First-principles data

According to DFT (r2SCAN), YMn4Ge6 (yttrium manganese germanide) (space group I-42m, #121) has a Mn–Ge nearest-neighbor distance of 2.34 Å and an Y–Mn nearest-neighbor distance of 3.20 Å. According to DFT (r2SCAN), AgBi2O4 (space group P4/ncc) has an Ag–O nearest-neighbor distance of 2.13 Å and a Bi–O nearest-neighbor distance of 2.13 Å. According to r2SCAN+U+rVV10, CrVI4 (space group P-1) has a Cr–I nearest-neighbor distance of 2.76 Å and a V–I nearest-neighbor distance of 2.85 Å. At the DFT (r2SCAN) level, BiRh3Te5 (bismuth rhodium telluride) (space group P2/m, #10) shows a Rh–Te nearest-neighbor distance of 2.63 Å and a Bi–Rh nearest-neighbor distance of 2.74 Å. At the DFT (r2SCAN) level, V4ZnGeC2 (space group P-6m2, #187) shows a V–C nearest-neighbor distance of 2.00 Å, a V–Ge nearest-neighbor distance of 2.61 Å and a V–Zn nearest-neighbor distance of 2.74 Å. At the r2SCAN+rVV10 level, intermetallic Ba2RhCu (space group P63/mmc, #194) shows a Rh–Cu nearest-neighbor distance of 2.52 Å and a Ba–Rh nearest-neighbor distance of 3.24 Å. According to r2SCAN+U, CuWO4 (copper tungsten oxide) (space group P-1, #2) has a W–O nearest-neighbor distance of 1.75 Å and a Cu–O nearest-neighbor distance of 1.90 Å. At the DFT (r2SCAN) level, NaSiON (space group Pca21, #29) shows a Si–O nearest-neighbor distance of 1.61 Å, a Si–N nearest-neighbor distance of 1.75 Å and a Na–O nearest-neighbor distance of 2.28 Å. At the DFT (r2SCAN) level, V3ZnN (vanadium zinc nitride) (space group Cmcm, #63) shows a V–N nearest-neighbor distance of 1.95 Å and a V–Zn nearest-neighbor distance of 2.55 Å. At the DFT (r2SCAN) level, Ag3As (silver arsenide) (space group I4/mmm, #139) shows an Ag–Ag nearest-neighbor distance of 2.93 Å and an Ag–As nearest-neighbor distance of 2.93 Å. At the DFT (r2SCAN) level, ScPt2Zn (space group Pmmn) shows a Pt–Zn nearest-neighbor distance of 2.73 Å and a Sc–Pt nearest-neighbor distance of 2.75 Å. At the DFT (r2SCAN) level, intermetallic Ta3Ru (space group Pm-3n, #223) shows a Ta–Ta nearest-neighbor distance of 2.57 Å and a Ta–Ru nearest-neighbor distance of 2.87 Å. According to DFT (r2SCAN), Sc3TlB (scandium thallium boride) (space group Pm-3m, #221) has a Sc–B nearest-neighbor distance of 2.34 Å and a Sc–Tl nearest-neighbor distance of 3.31 Å. According to r2SCAN+rVV10, C6H6AgBF4N4 (space group Pc, #7) has a N–H nearest-neighbor distance of 1.01 Å, a C–H nearest-neighbor distance of 1.08 Å, a C–N nearest-neighbor distance of 1.33 Å, a B–F nearest-neighbor distance of 1.39 Å, a C–C nearest-neighbor distance of 1.39 Å and an Ag–N nearest-neighbor distance of 2.11 Å. According to DFT (r2SCAN), intermetallic Y4CoSn8 (space group Pmm2, #25) has a Co–Sn nearest-neighbor distance of 2.45 Å, a Sn–Sn nearest-neighbor distance of 2.93 Å and an Y–Sn nearest-neighbor distance of 3.16 Å. At the DFT (r2SCAN) level, intermetallic TaCoGa5 (space group P4/mmm, #123) shows a Co–Ga nearest-neighbor distance of 2.41 Å, a Ga–Ga nearest-neighbor distance of 2.57 Å and a Ta–Ga nearest-neighbor distance of 2.79 Å.